First-principles data

Calculations on In3P2As(100) in Pmn2_1, No. 31 (6.3 Å thick layer) with MACE-MPA-0 (machine-learned potential) yield a surface energy of 0.5 J/m^2.

With AM05, we obtain for Sn3Ru2Ti3(10-10) in P-62m, No. 189 (12.6 Å thick layer) (remark: doubtful: it includes the strain energy of another functional's geometry) a surface energy of 1.9 J/m^2.